First-principles data

1. LiAg2 (#10), (001)-oriented surface, film thickness 6.7 Å: DFT (LDA) (remark: doubtful) density of states within about 0.2 eV of the Fermi level 0.319 states/eV per atom
2. fcc cobalt metal, (111)-oriented surface, film thickness 4.0 Å: LDA (VWN) density of states within about 0.2 eV of the Fermi level 0.797 states/eV per atom, spin polarisation near the Fermi level -54.40 %, largest spin moment on one atom 1.683 μB
3. TiTaRu2 (#123), (110)-oriented surface, film thickness 6.5 Å: DFT-PBEsol (remark: doubtful) density of states within about 0.2 eV of the Fermi level 0.789 states/eV per atom
4. C40 niobium disilicide (#181): DFT (LDA) density of states within about 0.2 eV of the Fermi level 0.380 states/eV per atom
5. ScTaFe2 (Fm-3m), (110) surface, 4.3 Å film: DFT-r2SCAN (remark: doubtful) density of states within about 0.2 eV of the Fermi level 1.358 states/eV per atom
6. TaMo2 (#69): DFT-PBE density of states within about 0.2 eV of the Fermi level 0.534 states/eV per atom, mean Fermi velocity 7.292 10⁵ m/s
7. HfTi2N2O (#107), (110)-oriented surface, film thickness 8.6 Å: revPBE density of states within about 0.2 eV of the Fermi level 0.466 states/eV per atom
8. AgCuNiSn (#31), (100)-oriented surface, film thickness 4.5 Å: DFT (LDA) density of states within about 0.2 eV of the Fermi level 0.569 states/eV per atom
9. VRuN (#119), (100)-oriented surface, film thickness 4.0 Å: DFT-r2SCAN density of states within about 0.2 eV of the Fermi level 0.839 states/eV per atom
10. Pt2Ni3Cu, (001)-oriented film, thickness ≈ 12 Å, indexed as {101} in the underlying tetragonal cell, Pd substituted for the outermost Ni: DFT (LDA) (remark: doubtful) density of states within about 0.2 eV of the Fermi level 1.478 states/eV per atom
11. L10 NiZn, (110)-oriented surface, film thickness 7.7 Å: DFT-PBE density of states within about 0.2 eV of the Fermi level 0.484 states/eV per atom
12. RuNiAl2 (#123), (110)-oriented surface, film thickness 6.3 Å: DFT-PBEsol density of states within about 0.2 eV of the Fermi level 0.489 states/eV per atom